Simulation summary

crystal	functional	remark	intrinsic activation energy of the surface step, from the adsorbed reactant [eV]	apparent activation energy relative to the gas-phase reactant [eV]
HCOOH* → CHOH* + O* on Mo(111)	optB88-vdW//rev-vdW-DF2	the same calculation in rev-vdW-DF2 missed its lab check	0.69	-1.08
CH3F* → CH3* + F* on Ru(0001)	optB88-vdW//rev-vdW-DF2	the same calculation in rev-vdW-DF2 missed its lab check	1.52	1.19